When Tl(0001) on Pt2Si(112) (ThH2 structure) is calculated with r2SCAN+rVV10, the W_sep is 1.71 J m-2, the work of adhesion (limited to the metal's work of cohesion) is 0.94 J m-2, the wetting angle θ is 0 degrees and the separation between the metal and substrate slabs is 2.29 angstrom.